First-principles data

formula & case & functional & remark & result \\
\hline
aminated monoclinic HfO2(001), with 3.8 bridging NH2 and 3.8 bridging OH per nm² & recoil ejection of OH from the surface, kick along the outward normal to the group OH as a whole, which has 2 O-Hf bonds to the surface and whose O lies 1.69 Å below the highest atom, 1.06 nm² cell at 0 K & r2SCAN molecular dynamics & not checked against measurements; the threshold for a recoil of one of its atoms alone could be quite different & threshold recoil energy 8.19 eV; ratio of the threshold recoil energy to the frozen-atom removal energy 1.22 \\
Ge on N's site in free-standing monolayer h-BN & - & rev-vdW-DF2 & - & most stable charge with Fermi level in mid gap 0.00 e \\
amorphous Al$_2$O$_3$ surface bearing 7.2 OH groups per nm² & dicarbonyl(methylcyclopentadienyl)(nitrosyl)molybdenum adsorbed on a full inhibitor layer of acetylacetone (enol) (bound by Hacac + OH* → C5H7O2* + H2O; 3.6 per nm²), less one molecule per cell,, cell footprint 1.11 nm² & optB88-vdW//r2SCAN+rVV10 & not checked against measurements; one patch of a glass that a learned potential made; the slab has a lower form & molecular adsorption energy (negative if bound) -0.86 eV \\
N-for-O substitution in amorphous Ga-Zn oxide with 1 Ga to every 5 Zn & at an O position whose bonds measured 1.88 and 1.90 Å to Zn and 1.98 Å to Ga before the defect was introduced & HISS & a learned potential made the glass; not checked against measurements, and a related check on crystals missed; a single hole may be bound too weakly; one site in one model; includes a lasting rearrangement of the glass & effective correlation energy U 0.03 eV \\